We ran r2SCAN meta-GGA on the (111) surface of CaGeO3 perovskite (Pnma) and found that its surface energy γ is 1.2 J m-2.

We ran r²SCAN+U on the neutral point defect V_{Zn} in Li2Zn2Mo3O12 (P-1) (Zn-rich growth conditions) and found that its formation energy E_f is 6.5 eV.